orthorhombic LiCaAs (space group No. 62), (111) face | r2SCAN+rVV10 | surface energy σ 1.0 J m⁻²
trigonal SnSbSe₂S₂ (space group No. 164), (0001) face | r2SCAN+rVV10 | surface energy σ 0.1 J m⁻²
trigonal ordered Sc₀.₁Al₀.₉N (space group No. 156), (101̄1) face | r2SCAN (remark: may be polar) | surface energy σ 2.5 J m⁻²
monoclinic Mg₂Nb₂O₇ (space group No. 12), (111̄) face | r2SCAN | surface energy σ 0.9 J m⁻²
rhombohedral Zr₉SiAs₈ (space group No. 148), (112̄6) face | r2SCAN | surface energy σ 0.8 J m⁻²
monoclinic TaNb₃N₅ (space group No. 8), (010) face | PBEsol | surface energy σ 1.5 J m⁻²
monoclinic Nb₃₅WN₁₈ (space group No. 8), (201̄) face | r2SCAN | surface energy σ 2.6 J m⁻²
orthorhombic Al₂TeO₆ (space group No. 62), (100) face | r2SCAN | surface energy σ 1.3 J m⁻²
tetragonal SnGe₂ (space group No. 141), (112) face | r2SCAN | surface energy σ 0.8 J m⁻²
orthorhombic Gd₃GaO₆ (space group No. 36), (221) face | r2SCAN (remark: may be polar) | surface energy σ 1.2 J m⁻²
hexagonal HfB₂, (101̄2) face | r2SCAN | surface energy σ 3.7 J m⁻²
tetragonal ZrMo₂O₈ (space group No. 126), (101) face | r2SCAN | surface energy σ 0.2 J m⁻²
monoclinic Cs₂GeCl₄ (space group No. 12), (401̄) face | r2SCAN+rVV10 | surface energy σ 0.2 J m⁻²
Si6O11S2 (space group C2), (001) surface | r2SCAN (remark: may be polar) | surface energy σ 0.7 J m⁻²
cubic AgWO₃ (space group No. 221), (111) face | r2SCAN | surface energy σ 1.0 J m⁻²
Cs2SnWN4 (space group I-4), (101) surface | r2SCAN+rVV10 (remark: may be polar) | surface energy σ 1.0 J m⁻²
rhombohedral Ta₂Be₁₇ (space group No. 166), (123̄2) face | r2SCAN | surface energy σ 2.8 J m⁻²
LuNi3Cu2 (space group R3m), (11-23) surface, no spin | r2SCAN | surface energy σ 2.0 J m⁻²
tetragonal YGeTe (space group No. 129), (001) face | optB86b-vdW | surface energy σ 0.5 J m⁻²
tetragonal Nb₃Te₂ (space group No. 139), (001) face | r2SCAN+rVV10 | surface energy σ 0.2 J m⁻²
Eu2Pt2O7 (space group Fd-3m), (211) surface | r2SCAN | surface energy σ 1.8 J m⁻²
monoclinic Pt₆Al₃Ge₂Si (space group No. 4), (001) face | r2SCAN | surface energy σ 1.6 J m⁻²
LiMgPtGa (space group P-3m1), (0001) surface | r2SCAN+rVV10 | surface energy σ 0.7 J m⁻²
orthorhombic CaAcSi₂ (space group No. 38), (001) face | r2SCAN | surface energy σ 0.6 J m⁻²
Hf9W4S (space group P63/mmc), (11-20) surface | r2SCAN | surface energy σ 2.0 J m⁻²
NaAlSe2 (space group I-42d), (101) surface, another cut | r2SCAN (remark: perhaps lowered by a distortion) | surface energy σ 0.5 J m⁻²
monoclinic LiZnBeAlS₄ (space group No. 7), (011) face | r2SCAN | surface energy σ 0.4 J m⁻²
TlHfO(AsO4) (space group P41), (001) surface | r2SCAN | surface energy σ 0.9 J m⁻²
monoclinic CuNO₃ (space group No. 9), (201) face | r2SCAN+U+rVV10 (remark: may be polar) | surface energy σ 0.7 J m⁻²
cubic Na₂WO₄ (space group No. 227), (310) face | r2SCAN | surface energy σ 0.7 J m⁻²
orthorhombic LaNiIr (space group No. 74), (001) face, treated as non-magnetic | r2SCAN | surface energy σ 1.4 J m⁻²
wurtzite BeO (space group P63mc), (10-10) surface | r2SCAN+U | surface energy σ 1.6 J m⁻²